Simulation summary

In experiments on AgAlSe2 (chalcopyrite, I-42d), the density is 5.07 g/cm³ (X-ray). With HSE06, we obtain for AgAlSe₂ in P3m1, trigonal a lattice constant a of 3.720 Å, a lattice parameter c of 7.142 Å, a ρ_calc of 5.681 g/cm³ and a mean nearest-neighbour distance of 2.548 Å.
Calculations on Co₄Al₃Si in R3, rhombohedral with r2SCAN yield a lattice constant a of 6.413 Å, a lattice parameter c of 7.699 Å, a ρ_calc of 6.264 g/cm³, a mean nearest-neighbour distance of 2.313 Å, a shortest Al–neighbor distance in the first coordination shell of 2.353 Å and a longest Al–X distance (X = first-shell neighbor) of 2.815 Å.
With r2SCAN+D3(BJ), we obtain for Zr₂TiVS₈ in P3̄m1, trigonal (at 4 GPa) a lattice constant a of 3.466 Å, a lattice parameter c of 21.74 Å, a ρ_calc of 3.948 g/cm³, a mean nearest-neighbour distance of 2.460 Å, a shortest S–neighbor distance in the first coordination shell of 2.394 Å and a longest S–X distance (X = first-shell neighbor) of 2.513 Å.
Calculations on Ta4VWMn2 in P4/mmm (+1% biaxial strain in the (001) plane) with r2SCAN yield a lattice constant a of 3.142 Å, a lattice parameter c of 12.52 Å, a ρ_calc of 14.35 g/cm³, a mean nearest-neighbour distance of 2.701 Å, a shortest Mn–neighbor distance in the first coordination shell of 2.683 Å and a longest Mn–X distance (X = first-shell neighbor) of 2.684 Å.
With r2SCAN, we obtain for Sr₆LiMgIn₄ in C2/m, monoclinic (-0.5% uniaxial strain along [100]) a lattice constant a of 11.56 Å, a b of 8.110 Å, a lattice parameter c of 9.234 Å, a ρ_calc of 4.107 g/cm³, a mean nearest-neighbour distance of 3.495 Å and a shortest In–neighbor distance in the first coordination shell of 3.458 Å.
With r2SCAN, we obtain for KZrTe₂ in R3m, rhombohedral a lattice constant a of 4.153 Å, a lattice parameter c of 25.42 Å, a ρ_calc of 5.057 g/cm³ and a mean nearest-neighbour distance of 3.077 Å.
With r2SCAN, we obtain for Ir₂Cu₃Al₃ in P3m1, trigonal (+0.5% biaxial strain in the (0001) plane) a lattice constant a of 4.184 Å, a lattice parameter c of 7.606 Å, a ρ_calc of 9.446 g/cm³, a mean nearest-neighbour distance of 2.472 Å, a shortest Ir–neighbor distance in the first coordination shell of 2.417 Å and a longest Ir–X distance (X = first-shell neighbor) of 2.773 Å.
As measured, V2O3 (R-3c) has a = 4.952, c = 14.005 Å (corundum, 298 K) and a density of 4.82 g/cm³ (rhombohedral). Calculations on karelianite (V₂O₃) with r2SCAN yield a lattice constant a of 4.981 Å, a lattice parameter c of 14.04 Å, a ρ_calc of 4.949 g/cm³, a mean nearest-neighbour distance of 1.974 Å, a shortest O–neighbor distance in the first coordination shell of 1.974 Å and a longest O–X distance (X = first-shell neighbor) of 2.069 Å.
With r2SCAN, we obtain for ordered MnSe₀.₅Te₀.₅ in Pmmn, orthorhombic (+3% biaxial strain in the (001) plane) (remark: not the ground state) a lattice constant a of 4.113 Å, a b of 5.878 Å, a lattice parameter c of 7.879 Å, a ρ_calc of 5.517 g/cm³, a mean nearest-neighbour distance of 2.792 Å and a shortest Mn–neighbor distance in the first coordination shell of 2.738 Å.
With r2SCAN, we obtain for Nb5Ni in Cmmm a lattice constant a of 4.570 Å, a b of 13.31 Å, a lattice parameter c of 3.299 Å, a ρ_calc of 8.659 g/cm³, a mean nearest-neighbour distance of 2.721 Å and a shortest Nb–neighbor distance in the first coordination shell of 2.720 Å.
Calculations on ordered InSe₁.₂₅S₀.₇₅ in Cm, monoclinic (Cm order with 44% unlike pairs) with HSE06+D3 yield a lattice constant a of 22.38 Å, a b of 3.839 Å, a lattice parameter c of 7.167 Å, a ρ_calc of 5.243 g/cm³, a mean nearest-neighbour distance of 2.477 Å and a conventional unit-cell parameter β of 102.2 deg.
With r2SCAN, we obtain for ScTiPd6 in P4/mmm (-2% biaxial strain in the (001) plane) a lattice constant a of 3.859 Å, a lattice parameter c of 8.067 Å, a ρ_calc of 10.11 g/cm³, a mean nearest-neighbour distance of 2.729 Å, a shortest Ti–neighbor distance in the first coordination shell of 2.729 Å and a longest Ti–X distance (X = first-shell neighbor) of 2.745 Å.
Calculations on ordered In₀.₂Sc₀.₈N in I4/m, tetragonal (-1.5% biaxial strain in the (001) plane) with r2SCAN yield a lattice constant a of 7.080 Å, a lattice parameter c of 4.582 Å, a ρ_calc of 5.273 g/cm³, a mean nearest-neighbour distance of 2.193 Å, a shortest In–neighbor distance in the first coordination shell of 2.291 Å and a longest In–X distance (X = first-shell neighbor) of 2.305 Å.
Experiment gives WO2 (monoclinic, P21/c) at ambient pressure a density of 10.82 g/cm³ (X-ray density). With r2SCAN, we obtain for rutile-type WO₂ (at 3 GPa) a lattice constant a of 4.965 Å, a lattice parameter c of 2.676 Å, a ρ_calc of 10.87 g/cm³, a mean nearest-neighbour distance of 1.963 Å, a shortest O–neighbor distance in the first coordination shell of 1.963 Å and a longest O–X distance (X = first-shell neighbor) of 2.046 Å.
Calculations on KNiSO₄ in C2/m, monoclinic with PBE+U yield a lattice constant a of 9.223 Å, a b of 5.334 Å, a lattice parameter c of 8.648 Å and a conventional unit-cell parameter β of 90.10 deg.
As measured, PdF2 (Pa-3) has a = 5.322 Å (high-pressure cubic). As measured, PdF2 (tetragonal, P42/mnm) has a density of 5.76 g/cm³ (298 K). Calculations on pyrite-type PdF₂ with r2SCAN yield a lattice constant a of 5.290 Å, a ρ_calc of 6.479 g/cm³ and a mean nearest-neighbour distance of 2.161 Å.